Relaxed structures from a DFT study of the etch step *RuBr + *Br → RuBr2(g) (the Ru is an adatom, and takes Br from the terrace) on RuAl(110) with 1.0 Br per nm² on its terrace

They can include metastable forms and reference structures, such as a clean host or a free molecule. Learned potentials proposed many of the starting structures, and made any amorphous part.

A slab (Al32Br2Ru33), relaxed in r2SCAN+rVV10 with the first 32 atoms held:
67
Lattice="11.9071 0 0 -5.9535 8.4196 0 0 0 22.5" pbc="T T F"
Al 1.488 0 6
Al 4.465 0 6
Al 7.442 0 6
Al 10.419 0 6
Ru 0 2.105 6
Ru 2.977 2.105 6
Ru 5.954 2.105 6
Ru 8.93 2.105 6
Al -1.488 4.21 6
Al 1.488 4.21 6
Al 4.465 4.21 6
Al 7.442 4.21 6
Ru -2.977 6.315 6
Ru 0 6.315 6
Ru 2.977 6.315 6
Ru 5.954 6.315 6
Ru 0 0 8.105
Ru 2.977 0 8.105
Ru 5.954 0 8.105
Ru 8.93 0 8.105
Al -1.488 2.105 8.105
Al 1.488 2.105 8.105
Al 4.465 2.105 8.105
Al 7.442 2.105 8.105
Ru -2.977 4.21 8.105
Ru 0 4.21 8.105
Ru 2.977 4.21 8.105
Ru 5.954 4.21 8.105
Al -4.465 6.315 8.105
Al -1.488 6.315 8.105
Al 1.488 6.315 8.105
Al 4.465 6.315 8.105
Al 1.419 4.206 10.12
Al 4.465 4.208 10.14
Al 7.511 4.206 10.12
Al 4.465 -0.001 10.247
Ru -0.005 2.086 10.189
Ru 2.983 2.123 10.24
Ru 5.948 2.123 10.24
Ru 8.936 2.086 10.189
Al -1.488 4.204 10.205
Ru -2.976 6.33 10.185
Ru -0.001 6.33 10.185
Ru 2.984 6.292 10.245
Ru 5.946 6.292 10.245
Al -4.456 8.418 10.185
Al 1.479 8.418 10.186
Al 4.465 8.413 10.187
Ru 2.901 4.228 12.235
Ru 6.029 4.228 12.235
Al -1.488 6.259 12.245
Ru 0.021 0.03 12.275
Ru 8.91 0.03 12.275
Al -1.488 2.122 12.299
Al 1.485 2.092 12.304
Al 7.445 2.092 12.304
Ru 0.022 4.208 12.291
Ru 8.909 4.208 12.291
Al -4.437 6.346 12.299
Al 1.461 6.346 12.298
Al 4.465 2.112 12.363
Al 4.465 6.413 12.398
Ru -2.976 8.393 12.38
Ru -0.001 8.393 12.38
Ru 4.465 4.308 13.951
Br 4.465 0.401 14.441
Br 4.459 4.268 16.301

A slab (Al32Br2Ru33, net moment 5.9 μB), relaxed in r2SCAN+rVV10 with the first 32 atoms held:
67
Lattice="11.9071 0 0 -5.9535 8.4196 0 0 0 22.5" pbc="T T F"
Al 1.488 0 6
Al 4.465 0 6
Al 7.442 0 6
Al 10.419 0 6
Ru 0 2.105 6
Ru 2.977 2.105 6
Ru 5.954 2.105 6
Ru 8.93 2.105 6
Al -1.488 4.21 6
Al 1.488 4.21 6
Al 4.465 4.21 6
Al 7.442 4.21 6
Ru -2.977 6.315 6
Ru 0 6.315 6
Ru 2.977 6.315 6
Ru 5.954 6.315 6
Ru 0 0 8.105
Ru 2.977 0 8.105
Ru 5.954 0 8.105
Ru 8.93 0 8.105
Al -1.488 2.105 8.105
Al 1.488 2.105 8.105
Al 4.465 2.105 8.105
Al 7.442 2.105 8.105
Ru -2.977 4.21 8.105
Ru 0 4.21 8.105
Ru 2.977 4.21 8.105
Ru 5.954 4.21 8.105
Al -4.465 6.315 8.105
Al -1.488 6.315 8.105
Al 1.488 6.315 8.105
Al 4.465 6.315 8.105
Al 1.422 4.206 10.115
Al 4.465 4.207 10.148
Al 7.508 4.206 10.115
Ru -0.004 2.087 10.193
Ru 2.982 2.122 10.24
Ru 5.949 2.122 10.24
Ru 8.935 2.087 10.194
Al -1.488 4.206 10.207
Ru -2.979 6.329 10.185
Ru 0.002 6.329 10.185
Ru 2.985 6.293 10.245
Ru 5.946 6.293 10.245
Al -4.456 8.418 10.191
Al -1.488 8.417 10.24
Al 1.48 8.418 10.191
Al 4.465 8.412 10.175
Ru 2.88 4.225 12.244
Ru 6.05 4.225 12.244
Al -1.488 6.246 12.241
Ru -0.009 0.026 12.28
Ru 8.938 0.025 12.28
Al -1.488 2.146 12.298
Al 1.483 2.067 12.309
Al 7.447 2.067 12.309
Ru 0.042 4.21 12.292
Ru 8.888 4.21 12.293
Al -4.437 6.368 12.3
Al 1.46 6.368 12.301
Al 4.465 2.124 12.362
Al 4.465 6.376 12.394
Ru -2.958 8.393 12.376
Ru -0.019 8.393 12.376
Ru 4.466 4.28 13.962
Br 4.464 0.386 14.453
Br 4.46 4.199 16.317

A slab (Al32Br2Ru33), relaxed in r2SCAN+rVV10 with the first 32 atoms held:
67
Lattice="11.9071 0 0 -5.9535 8.4196 0 0 0 22.5" pbc="T T F"
Al 1.488 0 6
Al 4.465 0 6
Al 7.442 0 6
Al 10.419 0 6
Ru 0 2.105 6
Ru 2.977 2.105 6
Ru 5.954 2.105 6
Ru 8.93 2.105 6
Al -1.488 4.21 6
Al 1.488 4.21 6
Al 4.465 4.21 6
Al 7.442 4.21 6
Ru -2.977 6.315 6
Ru 0 6.315 6
Ru 2.977 6.315 6
Ru 5.954 6.315 6
Ru 0 0 8.105
Ru 2.977 0 8.105
Ru 5.954 0 8.105
Ru 8.93 0 8.105
Al -1.488 2.105 8.105
Al 1.488 2.105 8.105
Al 4.465 2.105 8.105
Al 7.442 2.105 8.105
Ru -2.977 4.21 8.105
Ru 0 4.21 8.105
Ru 2.977 4.21 8.105
Ru 5.954 4.21 8.105
Al -4.465 6.315 8.105
Al -1.488 6.315 8.105
Al 1.488 6.315 8.105
Al 4.465 6.315 8.105
Al -1.556 4.212 10.11
Al 1.489 4.209 10.146
Al 4.532 4.212 10.113
Al 1.482 0.006 10.176
Al 4.468 0.002 10.194
Ru 5.958 2.091 10.189
Ru 8.924 2.088 10.188
Al 7.44 4.21 10.21
Ru -2.978 6.33 10.188
Ru 0.003 6.292 10.24
Ru 2.966 6.294 10.236
Ru 5.962 6.33 10.185
Al 1.496 8.413 10.17
Al 4.464 8.414 10.245
Ru 0.002 2.127 10.256
Ru 2.973 2.13 10.252
Ru -0.102 4.219 12.247
Ru 3.071 4.179 12.248
Al 4.476 6.312 12.248
Ru 6.029 0.015 12.274
Al 4.488 2.017 12.307
Al 10.381 2.109 12.261
Al 7.452 2.175 12.287
Ru -2.937 4.239 12.291
Ru 5.912 4.202 12.294
Al 7.421 6.259 12.292
Al -1.482 6.389 12.303
Ru -3.021 8.373 12.275
Ru 8.898 0.002 12.385
Al 1.481 2.03 12.393
Al 1.509 6.333 12.388
Ru 5.978 8.366 12.378
Ru 1.468 4.131 13.937
Br 10.452 0.544 14.389
Br 1.389 3.614 16.232

A slab (Al32Br2Ru33), relaxed in r2SCAN+rVV10 with the first 32 atoms held:
67
Lattice="11.9071 0 0 -5.9535 8.4196 0 0 0 22.5" pbc="T T F"
Al 1.488 0 6
Al 4.465 0 6
Al 7.442 0 6
Al 10.419 0 6
Ru 0 2.105 6
Ru 2.977 2.105 6
Ru 5.954 2.105 6
Ru 8.93 2.105 6
Al -1.488 4.21 6
Al 1.488 4.21 6
Al 4.465 4.21 6
Al 7.442 4.21 6
Ru -2.977 6.315 6
Ru 0 6.315 6
Ru 2.977 6.315 6
Ru 5.954 6.315 6
Ru 0 0 8.105
Ru 2.977 0 8.105
Ru 5.954 0 8.105
Ru 8.93 0 8.105
Al -1.488 2.105 8.105
Al 1.488 2.105 8.105
Al 4.465 2.105 8.105
Al 7.442 2.105 8.105
Ru -2.977 4.21 8.105
Ru 0 4.21 8.105
Ru 2.977 4.21 8.105
Ru 5.954 4.21 8.105
Al -4.465 6.315 8.105
Al -1.488 6.315 8.105
Al 1.488 6.315 8.105
Al 4.465 6.315 8.105
Al 1.423 4.212 10.114
Al 4.464 4.209 10.146
Al 7.509 4.212 10.111
Al 1.485 0.002 10.194
Al 4.471 0.006 10.178
Ru -0.005 2.091 10.188
Ru 8.937 2.089 10.188
Al -1.486 4.21 10.21
Ru -2.976 6.33 10.187
Ru -0.008 6.33 10.185
Ru 2.988 6.294 10.235
Ru 5.95 6.292 10.239
Al 1.49 8.414 10.245
Al 4.457 8.414 10.169
Ru 2.98 2.129 10.253
Ru 5.952 2.127 10.257
Ru 2.884 4.177 12.248
Ru 6.052 4.217 12.247
Al 1.48 6.31 12.248
Ru 11.83 0.012 12.273
Al 1.463 2.016 12.306
Al 7.481 2.111 12.262
Al -1.497 2.174 12.286
Ru 0.042 4.202 12.294
Ru 8.891 4.24 12.291
Al -1.467 6.26 12.292
Al -4.474 6.385 12.302
Ru -2.937 8.37 12.276
Ru 8.964 0 12.385
Al 4.472 2.022 12.394
Al 4.443 6.328 12.386
Ru -0.021 8.362 12.376
Ru 4.486 4.11 13.939
Br 7.409 0.552 14.386
Br 4.57 3.509 16.213

A slab (Al32Br2Ru33, net moment 0.3 μB), relaxed in r2SCAN+rVV10 with the first 32 atoms held:
67
Lattice="11.9071 0 0 -5.9535 8.4196 0 0 0 22.5" pbc="T T F"
Al 1.488 0 6
Al 4.465 0 6
Al 7.442 0 6
Al 10.419 0 6
Ru 0 2.105 6
Ru 2.977 2.105 6
Ru 5.954 2.105 6
Ru 8.93 2.105 6
Al -1.488 4.21 6
Al 1.488 4.21 6
Al 4.465 4.21 6
Al 7.442 4.21 6
Ru -2.977 6.315 6
Ru 0 6.315 6
Ru 2.977 6.315 6
Ru 5.954 6.315 6
Ru 0 0 8.105
Ru 2.977 0 8.105
Ru 5.954 0 8.105
Ru 8.93 0 8.105
Al -1.488 2.105 8.105
Al 1.488 2.105 8.105
Al 4.465 2.105 8.105
Al 7.442 2.105 8.105
Ru -2.977 4.21 8.105
Ru 0 4.21 8.105
Ru 2.977 4.21 8.105
Ru 5.954 4.21 8.105
Al -4.465 6.315 8.105
Al -1.488 6.315 8.105
Al 1.488 6.315 8.105
Al 4.465 6.315 8.105
Al -1.555 4.212 10.111
Al 4.53 4.212 10.113
Al 1.482 0.007 10.176
Al 4.468 0.002 10.193
Ru 2.973 2.129 10.249
Ru 5.959 2.091 10.191
Ru 8.924 2.088 10.189
Al 1.488 4.209 10.151
Al 7.44 4.21 10.21
Ru -2.978 6.331 10.189
Ru 0.004 6.293 10.241
Ru 2.965 6.295 10.235
Ru 5.962 6.33 10.185
Al 1.496 8.413 10.172
Al 4.465 8.414 10.239
Ru 0.003 2.127 10.253
Al 4.48 6.316 12.248
Ru 6.026 0.013 12.28
Al 4.488 2.018 12.306
Al 10.384 2.111 12.263
Al 7.453 2.17 12.286
Ru -2.936 4.239 12.293
Ru -0.106 4.227 12.253
Ru 3.074 4.185 12.253
Ru 5.909 4.2 12.295
Al 7.42 6.261 12.291
Al -1.489 6.393 12.304
Ru -3.025 8.38 12.278
Al 1.48 2.046 12.391
Al 1.511 6.328 12.389
Ru 2.949 8.419 12.38
Ru 5.979 8.37 12.375
Ru 1.466 4.129 13.953
Br 10.454 0.56 14.391
Br 1.381 3.638 16.258

A slab (Al32Br2Ru33, net moment 0.3 μB), relaxed in r2SCAN+rVV10 with the first 32 atoms held:
67
Lattice="11.9071 0 0 -5.9535 8.4196 0 0 0 22.5" pbc="T T F"
Al 1.488 0 6
Al 4.465 0 6
Al 7.442 0 6
Al 10.419 0 6
Ru 0 2.105 6
Ru 2.977 2.105 6
Ru 5.954 2.105 6
Ru 8.93 2.105 6
Al -1.488 4.21 6
Al 1.488 4.21 6
Al 4.465 4.21 6
Al 7.442 4.21 6
Ru -2.977 6.315 6
Ru 0 6.315 6
Ru 2.977 6.315 6
Ru 5.954 6.315 6
Ru 0 0 8.105
Ru 2.977 0 8.105
Ru 5.954 0 8.105
Ru 8.93 0 8.105
Al -1.488 2.105 8.105
Al 1.488 2.105 8.105
Al 4.465 2.105 8.105
Al 7.442 2.105 8.105
Ru -2.977 4.21 8.105
Ru 0 4.21 8.105
Ru 2.977 4.21 8.105
Ru 5.954 4.21 8.105
Al -4.465 6.315 8.105
Al -1.488 6.315 8.105
Al 1.488 6.315 8.105
Al 4.465 6.315 8.105
Al -1.555 4.211 10.111
Al 4.529 4.211 10.113
Al 1.482 0.006 10.174
Al 4.468 0.001 10.193
Ru 2.972 2.127 10.248
Ru 5.958 2.091 10.19
Ru 8.925 2.087 10.189
Al 1.489 4.208 10.152
Al 7.44 4.209 10.209
Ru -2.978 6.33 10.189
Ru 0.004 6.291 10.242
Ru 2.966 6.295 10.236
Ru 5.962 6.33 10.185
Al 1.495 8.412 10.173
Al 4.466 8.413 10.24
Ru 0.002 2.125 10.251
Al 4.483 6.319 12.248
Ru 6.025 0.016 12.28
Al 4.485 2.019 12.305
Al 10.387 2.112 12.262
Al 7.453 2.17 12.287
Ru -2.935 4.238 12.293
Ru -0.108 4.23 12.253
Ru 3.076 4.188 12.255
Ru 5.909 4.199 12.294
Al 7.421 6.259 12.29
Al -1.492 6.397 12.304
Ru -3.03 8.383 12.277
Ru 8.905 0.002 12.38
Al 1.48 2.057 12.386
Al 1.511 6.334 12.39
Ru 5.985 8.372 12.376
Ru 1.464 4.153 13.955
Br 10.456 0.555 14.391
Br 1.391 3.757 16.278

A slab (Al32Br2Ru33, net moment 0.6 μB), relaxed in r2SCAN+rVV10 with the first 32 atoms held:
67
Lattice="11.9071 0 0 -5.9535 8.4196 0 0 0 22.5" pbc="T T F"
Al 1.488 0 6
Al 4.465 0 6
Al 7.442 0 6
Al 10.419 0 6
Ru 0 2.105 6
Ru 2.977 2.105 6
Ru 5.954 2.105 6
Ru 8.93 2.105 6
Al -1.488 4.21 6
Al 1.488 4.21 6
Al 4.465 4.21 6
Al 7.442 4.21 6
Ru -2.977 6.315 6
Ru 0 6.315 6
Ru 2.977 6.315 6
Ru 5.954 6.315 6
Ru 0 0 8.105
Ru 2.977 0 8.105
Ru 5.954 0 8.105
Ru 8.93 0 8.105
Al -1.488 2.105 8.105
Al 1.488 2.105 8.105
Al 4.465 2.105 8.105
Al 7.442 2.105 8.105
Ru -2.977 4.21 8.105
Ru 0 4.21 8.105
Ru 2.977 4.21 8.105
Ru 5.954 4.21 8.105
Al -4.465 6.315 8.105
Al -1.488 6.315 8.105
Al 1.488 6.315 8.105
Al 4.465 6.315 8.105
Al 1.502 0.011 10.179
Al 4.465 0.007 10.165
Al 7.451 0.011 10.227
Al 10.406 0.017 10.2
Ru 0.006 2.099 10.197
Ru 2.975 2.122 10.193
Ru 5.944 2.116 10.21
Ru 8.926 2.104 10.208
Al -1.489 4.202 10.207
Al 1.462 4.212 10.163
Al 4.474 4.224 10.229
Al 7.428 4.207 10.22
Ru -2.968 6.316 10.188
Ru -0.013 6.323 10.178
Ru 2.962 6.309 10.213
Ru 5.99 6.317 10.162
Al 4.596 6.446 12.112
Ru 5.872 0.009 12.288
Ru 0.054 0.077 12.278
Al 1.539 2.104 12.293
Al 4.427 2.141 12.253
Al 7.425 2.09 12.272
Al 10.397 2.111 12.295
Ru 0.03 4.187 12.291
Ru 8.908 4.202 12.289
Al -1.48 6.246 12.285
Al -4.45 6.321 12.26
Al 1.412 6.345 12.254
Ru -2.938 8.397 12.281
Ru 2.901 4.267 12.383
Ru 2.958 8.399 12.42
Ru 5.915 4.239 12.471
Ru 3.85 5.473 14.111
Br 2.509 7.41 14.834
Br 5.516 3.936 14.985

A slab (Al32Br2Ru33, net moment 5 μB), relaxed in r2SCAN+rVV10 with the first 32 atoms held:
67
Lattice="11.9071 0 0 -5.9535 8.4196 0 0 0 22.5" pbc="T T F"
Al 1.488 0 6
Al 4.465 0 6
Al 7.442 0 6
Al 10.419 0 6
Ru 0 2.105 6
Ru 2.977 2.105 6
Ru 5.954 2.105 6
Ru 8.93 2.105 6
Al -1.488 4.21 6
Al 1.488 4.21 6
Al 4.465 4.21 6
Al 7.442 4.21 6
Ru -2.977 6.315 6
Ru 0 6.315 6
Ru 2.977 6.315 6
Ru 5.954 6.315 6
Ru 0 0 8.105
Ru 2.977 0 8.105
Ru 5.954 0 8.105
Ru 8.93 0 8.105
Al -1.488 2.105 8.105
Al 1.488 2.105 8.105
Al 4.465 2.105 8.105
Al 7.442 2.105 8.105
Ru -2.977 4.21 8.105
Ru 0 4.21 8.105
Ru 2.977 4.21 8.105
Ru 5.954 4.21 8.105
Al -4.465 6.315 8.105
Al -1.488 6.315 8.105
Al 1.488 6.315 8.105
Al 4.465 6.315 8.105
Al 1.484 0 10.18
Al 4.47 0 10.181
Al 7.459 0.001 10.215
Al 10.401 0.001 10.215
Ru 0 2.105 10.188
Ru 2.977 2.097 10.199
Ru 5.954 2.105 10.187
Ru 8.93 2.113 10.199
Al -1.483 4.21 10.18
Al 1.505 4.209 10.215
Al 4.448 4.209 10.215
Al 7.437 4.21 10.181
Ru -2.977 6.315 10.185
Ru -0.006 6.315 10.188
Ru 2.977 6.315 10.208
Ru 5.96 6.315 10.188
Al 1.439 6.314 12.24
Al 4.514 6.315 12.241
Ru 0.032 0.024 12.286
Ru 5.922 0.024 12.286
Al 1.495 2.103 12.263
Al 4.459 2.103 12.262
Al 7.448 2.107 12.262
Al 10.412 2.106 12.263
Ru -2.976 4.23 12.28
Ru -0.033 4.186 12.286
Ru 5.985 4.186 12.287
Al -4.465 6.314 12.274
Al -1.489 6.315 12.274
Ru -2.977 8.399 12.28
Ru 8.929 0.002 12.44
Ru 2.977 4.208 12.44
Ru 2.976 6.314 14.171
Br 8.922 0.233 15
Br 2.982 3.976 14.999

A slab (Al32Br2Ru33, net moment 4.4 μB), relaxed in r2SCAN+rVV10 with the first 32 atoms held:
67
Lattice="11.9071 0 0 -5.9535 8.4196 0 0 0 22.5" pbc="T T F"
Al 1.488 0 6
Al 4.465 0 6
Al 7.442 0 6
Al 10.419 0 6
Ru 0 2.105 6
Ru 2.977 2.105 6
Ru 5.954 2.105 6
Ru 8.93 2.105 6
Al -1.488 4.21 6
Al 1.488 4.21 6
Al 4.465 4.21 6
Al 7.442 4.21 6
Ru -2.977 6.315 6
Ru 0 6.315 6
Ru 2.977 6.315 6
Ru 5.954 6.315 6
Ru 0 0 8.105
Ru 2.977 0 8.105
Ru 5.954 0 8.105
Ru 8.93 0 8.105
Al -1.488 2.105 8.105
Al 1.488 2.105 8.105
Al 4.465 2.105 8.105
Al 7.442 2.105 8.105
Ru -2.977 4.21 8.105
Ru 0 4.21 8.105
Ru 2.977 4.21 8.105
Ru 5.954 4.21 8.105
Al -4.465 6.315 8.105
Al -1.488 6.315 8.105
Al 1.488 6.315 8.105
Al 4.465 6.315 8.105
Al 4.462 0 10.176
Al 7.446 0.003 10.187
Ru -0.006 2.103 10.202
Ru 2.991 2.108 10.18
Ru 5.952 2.108 10.192
Ru 8.925 2.102 10.194
Al -1.478 4.211 10.208
Al 1.485 4.211 10.239
Al 4.452 4.213 10.192
Al 7.447 4.208 10.178
Ru -2.976 6.315 10.195
Ru -0.006 6.319 10.187
Ru 2.98 6.316 10.179
Ru 5.955 6.305 10.197
Al -4.483 8.415 10.21
Al 4.483 8.418 10.215
Al 1.553 2.042 12.184
Al 1.484 6.373 12.214
Ru 5.931 0.027 12.281
Al 4.445 2.122 12.284
Al 7.442 2.106 12.281
Al 10.379 2.157 12.268
Ru 5.949 4.186 12.278
Ru 8.9 4.238 12.295
Al -1.463 6.287 12.283
Al 4.46 6.287 12.255
Al 7.422 6.313 12.269
Ru -2.934 8.377 12.283
Ru 2.967 8.416 12.288
Ru 0.037 4.209 12.426
Ru 2.969 4.239 12.389
Ru 5.926 8.413 12.438
Ru 0.085 2.083 14.135
Br 1.421 4.22 14.583
Br 5.643 8.192 14.986
